Computed values

We ran HSE06+D3(BJ) on a Se vacancy with added 2 H near the interface of amorphous HfO2 on monolayer WSe2 (1L-WSe₂ side of interface 1, defect-interface separation 1.6 Å) (remark: one site in one model; this method missed its lab check) and found that its defect level (+2/+1) above the valence band edge of monolayer WSe₂ is 0.36 eV, its defect level (+1/0) above the valence band edge of monolayer WSe₂ is 0.65 eV and its defect level (0/-1) above the valence band edge of monolayer WSe₂ is 1.10 eV.